When Sb solute at the Σ13 (431)/[1̄11] symmetrical tilt grain boundary of bcc Mo (substituting for Mo 2.9 Å from the boundary plane, one solute atom per 1.01 nm²) is calculated with r2SCAN (remark: this method missed its lab check), the segregation energy from a substitutional site in bulk Mo (negative if bound) is -0.08 eV.
We ran RPBE on palladium at the coincidence-lattice interface of molybdenum (110) with the nitrogen-terminated (111) face of TiN (one solute atom per 0.98 nm², matched at 14:13 surface cells, rotated by 0.8°, TiN strained by 0.2% and -2.7%) (remark: not checked against measurements; an idealized interface, with no sites tried inside the TiN) and found that its segregation energy from a substitutional site in bulk Mo (negative if bound) (most stable site) is -0.74 eV.